r²SCAN predicts that Li₂Ca₂Ta₃O₁₀ (space group #139) has a mass per unit volume of 6.48 g cm⁻³, a ΔE vs. competing phases of 58 meV per atom, a cohesive energy of 6.54 eV per atom and a N(E_F) of 0.15 per eV per atom. r²SCAN gives double perovskite Ba₂YBiO₆ a mass per unit volume of 6.97 g cm⁻³, a ΔE vs. competing phases of 7 meV per atom and a cohesive energy of 5.42 eV per atom. r²SCAN predicts that La₂O₃ (space group #148) has a mass per unit volume of 5.86 g cm⁻³ and a cohesive energy of 6.93 eV per atom. Measurements on La2O3 (P-3m1) find a density of 6.58 g/cm³ and a cohesive energy of 7.052 eV per atom (heats of formation). r2SCAN+U+rVV10 predicts that K6Na2MnW6O24·12H2O (space group R-3m) has a mass per unit volume of 3.85 g cm⁻³ and a ΔE vs. competing phases of -2 meV per atom. r²SCAN gives CaSnN₂ (space group #115) (ISPIN = 1) a mass per unit volume of 4.71 g cm⁻³ and a cohesive energy of 4.18 eV per atom. r²SCAN predicts that Li3BN2 (space group P42/mnm) has a mass per unit volume of 1.78 g cm⁻³, a ΔE vs. competing phases of -200 meV per atom and a cohesive energy of 4.37 eV per atom. Experiment gives Li3BN2 (α, tetragonal, P42212) a density of 1.747 g/cm³ (calculated from X-ray cell). r2SCAN+rVV10 gives La₂Pd₂O₅ (space group #84) a mass per unit volume of 7.57 g cm⁻³, a ΔE vs. competing phases of -62 meV per atom and a cohesive energy of 5.95 eV per atom. In experiments on it, the density is 7.555 g/cm³ (powder, X-ray). r2SCAN+U gives wolframite-type MnMoO₄ (space group #13) a mass per unit volume of 5.20 g cm⁻³ and a ΔE vs. competing phases of -78 meV per atom. As measured, MnMoO4 (α, C2/m) has a density of 4.05 g/cm³ (297 K, pycnometry). r2SCAN+U gives alpha-Mn₂O₃ (space group #61) a mass per unit volume of 4.94 g cm⁻³ and a ΔE vs. competing phases of -12 meV per atom. When Mn2O3 (Pbca) is measured, the density is 4.89 g/cm³ (α, 298 K). r²SCAN predicts that Hf₄BN₂ (space group #63) has a mass per unit volume of 13.14 g cm⁻³, a ΔE vs. competing phases of 57 meV per atom, a cohesive energy of 7.22 eV per atom and a N(E_F) of 0.28 per eV per atom. r²SCAN predicts that YZr4N4 (space group I4/m) has a mass per unit volume of 6.71 g cm⁻³, a ΔE vs. competing phases of 37 meV per atom, a cohesive energy of 6.85 eV per atom and a N(E_F) of 0.33 per eV per atom. r2SCAN+rVV10 gives Mg₂TeS (space group #122) a mass per unit volume of 3.16 g cm⁻³, a ΔE vs. competing phases of 55 meV per atom and a cohesive energy of 3.61 eV per atom. r²SCAN predicts that Zr2NiP (space group P21/m) has a mass per unit volume of 6.77 g cm⁻³, a ΔE vs. competing phases of -34 meV per atom, a cohesive energy of 5.94 eV per atom and a N(E_F) of 0.59 per eV per atom. r²SCAN gives HoMnSi (space group #62) a mass per unit volume of 7.33 g cm⁻³, a ΔE vs. competing phases of -6 meV per atom and a N(E_F) of 0.75 per eV per atom. r²SCAN gives Na₂GaH₅ (space group #141) a mass per unit volume of 1.72 g cm⁻³, a ΔE vs. competing phases of 29 meV per atom and a cohesive energy of 2.25 eV per atom. r²SCAN predicts that ZrNiSn half-Heusler has a mass per unit volume of 7.81 g cm⁻³, a ΔE vs. competing phases of -204 meV per atom and a cohesive energy of 5.29 eV per atom. Experiment gives ZrNiSn (F-43m) a density of 7.81 g/cm³ (MgAgAs type, X-ray density, X-ray powder diffraction).